Simulation summary

We ran PBEsol on tetragonal barium ditelluride [I4/mcm] (+1% biaxial strain in the (001) plane) and found that its lowest zone-center optical phonon frequency (negative if imaginary) is -29.45 1/cm.

When hexagonal AlTa<sub>8</sub>HfC<sub>6</sub> [P-6m2] is calculated with MACE-MPA-0 (machine-learned potential), the lowest zone-center optical phonon frequency (negative if imaginary) is 27.83 1/cm.

When ilmenite-type magnesium metasilicate (-1% uniaxial strain along [0001]) is calculated with PBEsol, the lowest zone-center optical phonon frequency (negative if imaginary) is 285.9 1/cm.

We ran rigid-ion Morse (force field) on orthorhombic ZnMgO<sub>2</sub> [Pmc2<sub>1</sub>] (-1.6% uniaxial strain along [100]) and found that its lowest zone-center optical phonon frequency (negative if imaginary) is 91.56 1/cm.